Simulation summary

| Formula | Space group | Theory | Volume per atom [Å³ per atom] |
|---|---|---|---|
| Sr2P2S6 | P21/c | r2SCANh | 24.2 |
| rhombohedral RhTh₂Br₂ (rhodium thorium bromide) | R-3m | HSE06+D3 | 28.7 |